Relaxed structures from a DFT study of acetic acid adsorbed on bare Ge(111), with adatoms and rest atoms (2×2)

They can include metastable forms and reference structures, such as a clean host or a free molecule. Learned potentials proposed many of the starting structures, and made any amorphous part.

A slab (C2Ge75H16O2), relaxed in r2SCAN+rVV10 with the first 36 atoms held:
95
Lattice="13.8561 0 0 -6.928 11.9997 0 0 0 31" pbc="T T F"
H 0.021 0.011 5.003
H 6.934 0.01 5
H 3.463 1.998 5.003
H 10.391 2.024 5.003
H 0.006 4.01 5
H 6.949 4.011 5.003
H 3.463 6.024 5.003
H 10.391 5.998 5.003
H 0.021 8.011 5.003
H 6.934 8.01 5
H -3.465 10.024 5.003
H 3.463 9.998 5.003
Ge 0 0 6.544
Ge 6.928 0 6.544
Ge 3.464 2 6.544
Ge 10.392 2 6.544
Ge 0 4 6.544
Ge 6.928 4 6.544
Ge -3.464 6 6.544
Ge 3.464 6 6.544
Ge 0 8 6.544
Ge 6.928 8 6.544
Ge -3.464 10 6.544
Ge 3.464 10 6.544
Ge 4.619 0 7.36
Ge 11.547 0 7.36
Ge 1.155 2 7.36
Ge 8.083 2 7.36
Ge -2.309 4 7.36
Ge 4.619 4 7.36
Ge 1.155 6 7.36
Ge 8.083 6 7.36
Ge -2.309 8 7.36
Ge 4.619 8 7.36
Ge -5.773 10 7.36
Ge 1.155 10 7.36
Ge 4.7 0.008 9.795
Ge 11.551 0.007 9.841
Ge 8.045 1.937 9.795
Ge 1.119 2.073 9.797
Ge -2.229 4.003 9.791
Ge 4.622 4.006 9.842
Ge 1.12 5.935 9.792
Ge 8.046 6.075 9.795
Ge -2.309 8.008 9.835
Ge 4.703 8.006 9.794
Ge 8.046 9.934 9.796
Ge 1.118 10.075 9.795
Ge 2.311 0.001 10.242
Ge 9.239 4.005 10.234
Ge 2.311 8.003 10.23
Ge 9.257 0.006 10.731
Ge 5.768 2.019 10.735
Ge 12.697 1.993 10.734
Ge 2.327 4.003 10.734
Ge -1.162 6.018 10.71
Ge 5.768 5.991 10.732
Ge -4.6 8.004 10.737
Ge -1.162 9.992 10.726
Ge 5.767 10.02 10.732
Ge 2.329 0.017 12.627
Ge 9.242 4.014 12.615
Ge 2.345 8.027 12.612
Ge 9.077 0.013 13.232
Ge 5.864 1.869 13.239
Ge -1.078 2.15 13.24
Ge 2.152 4.019 13.24
Ge -1.072 5.882 13.2
Ge 5.868 6.151 13.235
Ge 9.082 8.012 13.241
Ge 5.872 9.869 13.234
Ge -1.07 10.151 13.226
Ge 0.117 8.013 13.721
Ge 0.116 0.012 13.771
Ge 3.419 1.925 13.781
Ge 10.335 2.102 13.774
Ge 7.044 4.008 13.772
Ge 10.353 5.929 13.763
Ge 3.422 6.104 13.772
Ge 3.427 9.929 13.777
Ge -3.505 10.089 13.784
Ge 6.932 0.002 14.479
Ge -0.01 4.028 14.457
Ge 6.937 8.008 14.489
Ge 2.32 0 15.207
Ge 9.256 4.027 15.199
Ge 2.297 8.006 15.192
O -2.298 7.68 16.019
H -0.827 5.991 16.609
C -1.429 7.77 16.86
H -0.382 9.587 16.989
O -0.624 6.746 17.191
C -1.093 9.022 17.602
H -1.988 9.628 17.72
H -0.628 8.814 18.563

A slab (C2Ge75H16O2), relaxed in r2SCAN+rVV10 with the first 36 atoms held:
95
Lattice="13.8561 0 0 -6.928 11.9997 0 0 0 31" pbc="T T F"
H 0.021 0.011 5.003
H 6.934 0.01 5
H 3.463 1.998 5.003
H 10.391 2.024 5.003
H 0.006 4.01 5
H 6.949 4.011 5.003
H 3.463 6.024 5.003
H 10.391 5.998 5.003
H 0.021 8.011 5.003
H 6.934 8.01 5
H -3.465 10.024 5.003
H 3.463 9.998 5.003
Ge 0 0 6.544
Ge 6.928 0 6.544
Ge 3.464 2 6.544
Ge 10.392 2 6.544
Ge 0 4 6.544
Ge 6.928 4 6.544
Ge -3.464 6 6.544
Ge 3.464 6 6.544
Ge 0 8 6.544
Ge 6.928 8 6.544
Ge -3.464 10 6.544
Ge 3.464 10 6.544
Ge 4.619 0 7.36
Ge 11.547 0 7.36
Ge 1.155 2 7.36
Ge 8.083 2 7.36
Ge -2.309 4 7.36
Ge 4.619 4 7.36
Ge 1.155 6 7.36
Ge 8.083 6 7.36
Ge -2.309 8 7.36
Ge 4.619 8 7.36
Ge -5.773 10 7.36
Ge 1.155 10 7.36
Ge 4.699 0.003 9.792
Ge 11.549 0.006 9.841
Ge 8.048 1.934 9.791
Ge 1.118 2.075 9.795
Ge -2.229 4.006 9.796
Ge 4.623 4.01 9.835
Ge 1.116 5.936 9.795
Ge 8.046 6.075 9.795
Ge -2.305 8.005 9.841
Ge 4.701 8.004 9.796
Ge 8.044 9.933 9.794
Ge 1.12 10.072 9.797
Ge 2.309 0.002 10.229
Ge 9.235 4.003 10.235
Ge 2.311 8.001 10.242
Ge 9.255 0.004 10.734
Ge 5.768 2.018 10.709
Ge 12.695 1.991 10.731
Ge 2.33 4.006 10.727
Ge -1.162 6.018 10.735
Ge 5.769 5.991 10.736
Ge -4.598 8.004 10.733
Ge -1.158 9.991 10.732
Ge 5.767 10.019 10.732
Ge 2.308 0.007 12.611
Ge 9.269 4.028 12.616
Ge 2.327 8.015 12.627
Ge 9.088 0.024 13.239
Ge 5.861 1.885 13.197
Ge -1.062 2.151 13.234
Ge 2.154 4.016 13.228
Ge -1.059 5.869 13.239
Ge 5.864 6.147 13.241
Ge 9.077 8.009 13.235
Ge 5.866 9.864 13.235
Ge -1.071 10.151 13.238
Ge 3.42 1.923 13.729
Ge 0.11 0.006 13.772
Ge 10.353 2.111 13.775
Ge 7.04 4.007 13.755
Ge 10.353 5.923 13.781
Ge 3.426 6.092 13.784
Ge 0.116 8.011 13.774
Ge 3.42 9.924 13.777
Ge -3.515 10.099 13.771
Ge 6.924 0.03 14.451
Ge 0.013 4.006 14.482
Ge 6.934 8.005 14.489
Ge 2.33 0.022 15.193
Ge 9.22 4.005 15.199
Ge 2.32 8.003 15.207
O 5.028 3.629 16.054
H 5.672 1.463 16.571
C 4.524 2.933 16.909
O 4.957 1.695 17.194
H 2.44 2.976 17.191
C 3.332 3.321 17.723
H 3.28 4.404 17.801
H 3.344 2.852 18.704

A slab (C2Ge75H16O2), relaxed in r2SCAN+rVV10 with the first 36 atoms held:
95
Lattice="13.8561 0 0 -6.928 11.9997 0 0 0 31" pbc="T T F"
H 0.021 0.011 5.003
H 6.934 0.01 5
H 3.463 1.998 5.003
H 10.391 2.024 5.003
H 0.006 4.01 5
H 6.949 4.011 5.003
H 3.463 6.024 5.003
H 10.391 5.998 5.003
H 0.021 8.011 5.003
H 6.934 8.01 5
H -3.465 10.024 5.003
H 3.463 9.998 5.003
Ge 0 0 6.544
Ge 6.928 0 6.544
Ge 3.464 2 6.544
Ge 10.392 2 6.544
Ge 0 4 6.544
Ge 6.928 4 6.544
Ge -3.464 6 6.544
Ge 3.464 6 6.544
Ge 0 8 6.544
Ge 6.928 8 6.544
Ge -3.464 10 6.544
Ge 3.464 10 6.544
Ge 4.619 0 7.36
Ge 11.547 0 7.36
Ge 1.155 2 7.36
Ge 8.083 2 7.36
Ge -2.309 4 7.36
Ge 4.619 4 7.36
Ge 1.155 6 7.36
Ge 8.083 6 7.36
Ge -2.309 8 7.36
Ge 4.619 8 7.36
Ge -5.773 10 7.36
Ge 1.155 10 7.36
Ge 4.644 0.015 9.81
Ge 8.01 1.935 9.814
Ge 1.159 2.004 9.795
Ge -2.241 4.017 9.777
Ge 4.654 4.005 9.82
Ge 1.114 5.952 9.777
Ge 8.043 6.066 9.789
Ge -2.287 7.991 9.844
Ge 4.715 8.034 9.814
Ge 8.065 9.993 9.808
Ge 1.125 10.076 9.79
Ge 4.604 11.982 9.814
Ge 9.231 3.995 10.233
Ge 2.318 8.007 10.233
Ge -4.602 11.98 10.546
Ge 12.678 1.986 10.576
Ge 2.342 4.017 10.579
Ge 9.248 0.01 10.735
Ge 5.768 6.004 10.735
Ge -4.602 8.006 10.659
Ge -1.154 10.002 10.688
Ge 5.729 2.01 10.793
Ge -1.145 5.989 10.768
Ge 5.789 10.05 10.776
Ge 9.202 3.983 12.623
Ge 2.341 8.031 12.622
Ge 2.272 0.064 12.959
Ge -1.161 2.014 13.005
Ge 2.306 4.009 13.009
Ge 9.099 7.906 13.133
Ge -1.027 10.095 13.175
Ge 2.105 11.997 13.248
Ge 5.737 1.895 13.338
Ge -1.058 5.846 13.319
Ge 5.862 6.136 13.255
Ge 5.865 10.003 13.311
Ge -3.466 9.965 13.58
Ge 10.318 2.077 13.726
Ge 3.417 6.108 13.738
Ge 7.026 3.989 13.799
Ge 10.341 5.852 13.812
Ge 0.146 7.982 13.809
Ge 3.41 9.927 13.786
Ge 0.067 0.172 14.06
Ge 3.284 2.022 14.071
Ge 0.131 3.774 14.077
Ge 6.958 8.041 14.377
Ge -0.055 11.986 14.487
Ge 9.245 3.968 15.22
Ge 2.327 7.991 15.219
O -3.413 10.255 15.593
Ge 1.159 1.984 15.825
H 8.258 9.156 15.957
C -4.144 10.305 16.597
O -5.287 9.701 16.739
H 2.711 0.112 17.642
C -3.737 11.132 17.762
H -2.66 11.275 17.759
H -4.091 10.698 18.694

A slab (C2Ge75H16O2), relaxed in r2SCAN+rVV10 with the first 36 atoms held:
95
Lattice="13.8561 0 0 -6.928 11.9997 0 0 0 31" pbc="T T F"
H 0.021 0.011 5.003
H 6.934 0.01 5
H 3.463 1.998 5.003
H 10.391 2.024 5.003
H 0.006 4.01 5
H 6.949 4.011 5.003
H 3.463 6.024 5.003
H 10.391 5.998 5.003
H 0.021 8.011 5.003
H 6.934 8.01 5
H -3.465 10.024 5.003
H 3.463 9.998 5.003
Ge 0 0 6.544
Ge 6.928 0 6.544
Ge 3.464 2 6.544
Ge 10.392 2 6.544
Ge 0 4 6.544
Ge 6.928 4 6.544
Ge -3.464 6 6.544
Ge 3.464 6 6.544
Ge 0 8 6.544
Ge 6.928 8 6.544
Ge -3.464 10 6.544
Ge 3.464 10 6.544
Ge 4.619 0 7.36
Ge 11.547 0 7.36
Ge 1.155 2 7.36
Ge 8.083 2 7.36
Ge -2.309 4 7.36
Ge 4.619 4 7.36
Ge 1.155 6 7.36
Ge 8.083 6 7.36
Ge -2.309 8 7.36
Ge 4.619 8 7.36
Ge -5.773 10 7.36
Ge 1.155 10 7.36
Ge 4.699 0.006 9.796
Ge 11.551 0.009 9.835
Ge 8.044 1.936 9.795
Ge 1.117 2.075 9.795
Ge -2.227 4.004 9.797
Ge 4.623 4.006 9.841
Ge 1.116 5.933 9.794
Ge 8.048 6.072 9.797
Ge -2.307 8.006 9.841
Ge 4.699 8.003 9.792
Ge 8.047 9.934 9.791
Ge 1.118 10.075 9.795
Ge 2.307 0.002 10.235
Ge 9.239 4.001 10.242
Ge 2.309 8.002 10.23
Ge 9.258 0.006 10.728
Ge 5.766 2.018 10.735
Ge 12.697 1.99 10.736
Ge 2.33 4.004 10.733
Ge -1.162 6.019 10.732
Ge 5.769 5.991 10.732
Ge -4.601 8.004 10.733
Ge -1.161 9.991 10.732
Ge 5.768 10.018 10.71
Ge 2.339 0.03 12.616
Ge 9.255 4.015 12.627
Ge 2.308 8.008 12.612
Ge 9.082 0.017 13.229
Ge 5.869 1.869 13.239
Ge -1.064 2.148 13.241
Ge 2.15 4.009 13.235
Ge -1.062 5.865 13.235
Ge 5.856 6.15 13.237
Ge 9.089 8.024 13.238
Ge 5.86 9.886 13.198
Ge -1.062 10.152 13.234
Ge 3.42 9.924 13.731
Ge 0.111 0.008 13.756
Ge 3.425 1.923 13.782
Ge 10.354 2.093 13.785
Ge 7.043 4.011 13.774
Ge 10.349 5.924 13.777
Ge 3.413 6.1 13.772
Ge 0.109 8.007 13.772
Ge -3.504 10.112 13.775
Ge 6.925 8.03 14.447
Ge 6.941 0.006 14.483
Ge 0.006 4.006 14.489
Ge 2.292 0.006 15.2
Ge 9.247 4.005 15.208
Ge 2.33 8.022 15.194
O 5.03 11.559 16.069
H 5.689 9.388 16.557
C 4.551 10.859 16.935
O 4.99 9.619 17.201
H 2.477 10.911 17.278
C 3.386 11.245 17.788
H 10.271 0.327 17.881
H 3.423 10.763 18.763

A slab (C2Ge75H16O2), relaxed in r2SCAN+rVV10 with the first 36 atoms held:
95
Lattice="13.8561 0 0 -6.928 11.9997 0 0 0 31" pbc="T T F"
H 0.021 0.011 5.003
H 6.934 0.01 5
H 3.463 1.998 5.003
H 10.391 2.024 5.003
H 0.006 4.01 5
H 6.949 4.011 5.003
H 3.463 6.024 5.003
H 10.391 5.998 5.003
H 0.021 8.011 5.003
H 6.934 8.01 5
H -3.465 10.024 5.003
H 3.463 9.998 5.003
Ge 0 0 6.544
Ge 6.928 0 6.544
Ge 3.464 2 6.544
Ge 10.392 2 6.544
Ge 0 4 6.544
Ge 6.928 4 6.544
Ge -3.464 6 6.544
Ge 3.464 6 6.544
Ge 0 8 6.544
Ge 6.928 8 6.544
Ge -3.464 10 6.544
Ge 3.464 10 6.544
Ge 4.619 0 7.36
Ge 11.547 0 7.36
Ge 1.155 2 7.36
Ge 8.083 2 7.36
Ge -2.309 4 7.36
Ge 4.619 4 7.36
Ge 1.155 6 7.36
Ge 8.083 6 7.36
Ge -2.309 8 7.36
Ge 4.619 8 7.36
Ge -5.773 10 7.36
Ge 1.155 10 7.36
Ge 4.671 0.009 9.802
Ge 11.551 0.01 9.828
Ge 8.049 1.937 9.788
Ge 1.136 2.043 9.813
Ge -2.225 4.005 9.787
Ge 4.619 4.008 9.839
Ge 1.123 5.928 9.798
Ge 8.048 6.074 9.798
Ge -2.311 8.007 9.826
Ge 4.707 8.002 9.787
Ge 8.06 9.965 9.808
Ge 1.142 10.071 9.777
Ge 9.245 4.001 10.23
Ge 2.321 7.998 10.226
Ge 2.321 -0.001 10.44
Ge 9.259 0.006 10.72
Ge 5.769 2.018 10.702
Ge 12.696 1.998 10.711
Ge 2.329 3.988 10.747
Ge -1.165 6.024 10.707
Ge 5.768 5.99 10.734
Ge -4.604 8.013 10.729
Ge -1.138 9.993 10.655
Ge 5.762 10.015 10.698
Ge 9.188 4.022 12.613
Ge 2.29 7.973 12.609
Ge 2.194 0.008 12.86
Ge -1.013 10.117 13.12
Ge 9.053 0.005 13.22
Ge 5.848 1.878 13.188
Ge -1.136 2.143 13.193
Ge -1.099 5.866 13.197
Ge 5.839 6.155 13.242
Ge 9.066 7.98 13.243
Ge 5.785 9.888 13.171
Ge 2.118 4.031 13.265
Ge 10.298 2.101 13.746
Ge 0.095 7.982 13.739
Ge 3.371 9.905 13.749
Ge -3.411 10.009 13.667
Ge 3.433 1.952 13.812
Ge 7.006 4.012 13.772
Ge 10.322 5.895 13.771
Ge 3.4 6.104 13.791
Ge 13.779 0.005 13.86
Ge -0.066 4.014 14.45
Ge 6.892 8.051 14.439
Ge -0.042 11.989 14.424
Ge 9.224 3.986 15.199
Ge 2.286 8.028 15.195
Ge -3.649 11.851 15.424
C -6.565 11.866 15.905
O -5.279 11.323 16.013
H 0.935 1.922 16.185
H 6.579 10.092 16.188
H -0.771 1.591 16.517
O 6.387 10.991 16.504
C 0.24 1.195 16.606
H 0.473 1.045 17.663

A slab (C2Ge75H16O2), relaxed in r2SCAN+rVV10 with the first 36 atoms held:
95
Lattice="13.8561 0 0 -6.928 11.9997 0 0 0 31" pbc="T T F"
H 0.021 0.011 5.003
H 6.934 0.01 5
H 3.463 1.998 5.003
H 10.391 2.024 5.003
H 0.006 4.01 5
H 6.949 4.011 5.003
H 3.463 6.024 5.003
H 10.391 5.998 5.003
H 0.021 8.011 5.003
H 6.934 8.01 5
H -3.465 10.024 5.003
H 3.463 9.998 5.003
Ge 0 0 6.544
Ge 6.928 0 6.544
Ge 3.464 2 6.544
Ge 10.392 2 6.544
Ge 0 4 6.544
Ge 6.928 4 6.544
Ge -3.464 6 6.544
Ge 3.464 6 6.544
Ge 0 8 6.544
Ge 6.928 8 6.544
Ge -3.464 10 6.544
Ge 3.464 10 6.544
Ge 4.619 0 7.36
Ge 11.547 0 7.36
Ge 1.155 2 7.36
Ge 8.083 2 7.36
Ge -2.309 4 7.36
Ge 4.619 4 7.36
Ge 1.155 6 7.36
Ge 8.083 6 7.36
Ge -2.309 8 7.36
Ge 4.619 8 7.36
Ge -5.773 10 7.36
Ge 1.155 10 7.36
Ge 4.668 0.003 9.809
Ge 11.547 0.003 9.837
Ge 8.043 1.934 9.797
Ge 1.13 2.045 9.802
Ge -2.232 4.008 9.787
Ge 4.623 4.001 9.827
Ge 1.107 5.955 9.777
Ge 8.044 6.074 9.785
Ge -2.31 8.008 9.83
Ge 4.703 8.014 9.799
Ge 8.063 9.964 9.812
Ge 1.116 10.08 9.789
Ge 9.235 4.006 10.228
Ge 2.308 8.013 10.228
Ge 2.309 0.012 10.438
Ge 9.257 0.003 10.733
Ge 5.76 2.01 10.731
Ge 12.694 1.993 10.698
Ge 2.315 4.02 10.656
Ge -1.166 6.02 10.719
Ge 5.765 5.985 10.707
Ge -4.607 7.996 10.708
Ge -1.155 9.99 10.713
Ge 5.78 10.029 10.743
Ge 9.272 3.962 12.61
Ge 2.367 8.018 12.61
Ge -4.545 11.915 12.857
Ge 2.151 4.071 13.121
Ge 5.905 1.867 13.246
Ge -1.08 2.134 13.184
Ge -1.046 5.849 13.217
Ge 5.873 6.12 13.198
Ge 9.114 7.945 13.185
Ge -1.051 10.085 13.195
Ge 2.142 11.991 13.237
Ge 5.86 9.825 13.261
Ge 3.452 2.05 13.667
Ge 10.368 5.877 13.749
Ge 3.441 6.099 13.74
Ge 0.145 7.977 13.745
Ge 0.068 0.012 13.8
Ge 10.349 2.065 13.768
Ge 7.072 4.001 13.765
Ge -3.432 9.93 13.85
Ge 3.42 9.912 13.791
Ge 0.039 3.974 14.421
Ge 6.963 7.937 14.453
Ge -0.012 11.957 14.476
Ge 9.266 4 15.196
Ge 2.313 7.975 15.195
Ge 1.95 0.931 15.421
H -5.685 10.03 15.778
C -3.75 10.33 15.869
O -3.76 11.724 16.003
O -4.936 9.739 16.318
H -1.683 10.224 16.443
H -2.56 8.677 16.546
C -2.631 9.754 16.703
H -2.845 9.943 17.758
